[r²SCAN] La3RhZn in C2/m: volume = 28.1 Å³/atom
[r²SCAN] Ti5NbCo6 in Immm: μ_0M_s = 0.47 T, spin polarization P at the Fermi energy = 71 %
[r²SCAN] LiCa2YSe4 in P2/m: density-of-states mass of conduction electrons = 0.68 m_e, effective DOS Nc (T = 300 K) = 1.4e+19 per cm³, gap to the next-higher conduction band = 1.77 eV, valence-band hole effective mass = 0.93 m_e, hole DOS mass mdh = 1.5 m_e, NV (300 K) = 4.7e+19 per cm³
[r²SCAN] Y5Pd2Te in I4/mcm: n(Te 5p) per atom summed over filled states = 4.4, barycentre of the filled part of the Te 5p band referenced to the Fermi energy = -4.52 eV